Simulation summary

Si3Ge:N (P-4m2, [N] = 2.5×10²⁰ cm⁻³, 2.08% of Ge sites), ordered alloy, periodic neutral dopants, undoped r2SCAN lattice parameters, site sym. m, w/o SOC
functional: LAK on r2SCAN geometries
remark: not checked against measurements; another form is close in energy, and other methods may prefer it
CBM weight on N: 3.1 %
conduction-band-edge spin splitting ΔE_c (minority − majority): -0.111 eV